{"compound": "C20H22N2NiO10S2", "space_group": "P-1, No. 2", "method": "r2SCAN+rVV10 shifted to the HSE06 gap", "E_onset (direct absorption, α = 1/μm) [eV]": 3.86, "calculated absorption onset energy minus bandgap [eV]": 0.40, "E_onset (direct absorption, α = 10/μm) [eV]": 3.91, "α_direct at λ = 589 nm [per μm]": 0.00, "maximum theoretical PV efficiency for a 0.5-micrometer-thick absorber (direct absorption only) [%]": 0.2}